First-principles data

At the DFT (PBEsol) level, a (11-20)-oriented slab of ThPb (~9 Å thick, outermost Pb replaced by In) shows an average nearest-neighbor distance of 3.279 Å, a thickness between the outermost atoms of 6.632 Å and a distance from a substituted site to the nearest host atom in the film of 3.316 Å. According to DFT (PBEsol), the (001) surface plane of C11b tungsten disilicide (t_film = 15.7 Å) has an average nearest-neighbor distance of 2.569 Å, a slab thickness d between the centres of the outermost atoms of 14.20 Å and a shortest nearest-neighbor distance of 2.532 Å. At the DFT (PBEsol) level, the (010) surface plane of orthorhombic LiNb2O5 in Pmmn (t_film = 18.2 Å) shows an average nearest-neighbor distance of 1.913 Å, a slab thickness d between the centres of the outermost atoms of 16.77 Å and a shortest nearest-neighbor distance of 1.834 Å. At the DFT (PBE) level, the (010) surface plane of orthorhombic NaLiO8Cl2 in Amm2 (t_film = 6.8 Å) shows an average nearest-neighbor distance of 1.576 Å, a slab thickness d between the centres of the outermost atoms of 5.827 Å and a shortest nearest-neighbor distance of 1.430 Å. According to DFT (r2SCAN), the (0001) surface plane of A-type lanthanum oxide (t_film = 6.2 Å) has an average nearest-neighbor distance of 2.424 Å, a slab thickness d between the centres of the outermost atoms of 4.220 Å and a shortest nearest-neighbor distance of 2.349 Å. At the PBE+D3(BJ) level, an atomically thin sheet of monoclinic HfZr2SnSe8 in C2/m (thickness of 2 layers) shows an average nearest-neighbor distance of 2.673 Å, a thickness between the outermost atoms of 9.493 Å and a mean layer spacing of 6.108 Å. At the DFT (PBE) level, the (10-10) surface plane of cinnabar-type cadmium telluride (t_film = 9.3 Å) shows an average nearest-neighbor distance of 2.812 Å, a slab thickness d between the centres of the outermost atoms of 8.688 Å and a shortest nearest-neighbor distance of 2.754 Å. At the DFT (LDA) level, the (101) surface plane of tetragonal TlSe (thallium monoselenide) in I4/mcm (t_film = 7.8 Å) shows an average nearest-neighbor distance of 2.721 Å, a slab thickness d between the centres of the outermost atoms of 5.795 Å and a shortest nearest-neighbor distance of 2.483 Å. At the DFT (PBE) level, the (010) surface of PdNiGe2 in Pmn21 (11.2 Å film) shows an average nearest-neighbor distance of 2.442 Å, a slab thickness d between the centres of the outermost atoms of 10.26 Å and a shortest nearest-neighbor distance of 2.387 Å. According to DFT (PBEsol), the (11-20) surface plane of hexagonal LuLa in P-6m2 (t_film = 8.9 Å) has an average nearest-neighbor distance of 3.413 Å, a slab thickness d between the centres of the outermost atoms of 7.250 Å and a shortest nearest-neighbor distance of 3.370 Å. According to DFT (PBEsol), the (001) surface plane of orthorhombic TiTa2Si6 in C222 (t_film = 19.7 Å) has an average nearest-neighbor distance of 2.562 Å, a slab thickness d between the centres of the outermost atoms of 17.58 Å and a shortest nearest-neighbor distance of 2.538 Å. According to DFT (PBEsol), the (0001) surface plane of trigonal FeCo2 in P-3m1 (t_film = 6.1 Å) has an average nearest-neighbor distance of 2.440 Å, a slab thickness d between the centres of the outermost atoms of 3.964 Å and a shortest nearest-neighbor distance of 2.440 Å. According to DFT (LDA), the (11-20) surface plane of rhombohedral SiC (silicon carbide) in R-3m (t_film = 4.6 Å) has an average nearest-neighbor distance of 1.630 Å, a slab thickness d between the centres of the outermost atoms of 2.816 Å and a shortest nearest-neighbor distance of 1.383 Å. At the DFT (PBEsol) level, a (0001) film of Cu (about 8 Å thick, with Pd for the outermost Cu) shows an average nearest-neighbor distance of 2.519 Å, a thickness between the outermost atoms of 6.426 Å and a distance from a substituted site to the nearest host atom in the film of 2.628 Å. At the DFT (PBE) level, the (010) surface plane of orthorhombic CoNiGeSi in Pmn21 (t_film = 10.6 Å) shows an average nearest-neighbor distance of 2.325 Å, a slab thickness d between the centres of the outermost atoms of 9.887 Å and a shortest nearest-neighbor distance of 2.276 Å. According to DFT (PBE), the (110) surface plane of B1 barium oxide (t_film = 6.0 Å) has an average nearest-neighbor distance of 2.701 Å, a slab thickness d between the centres of the outermost atoms of 3.767 Å and a shortest nearest-neighbor distance of 2.666 Å.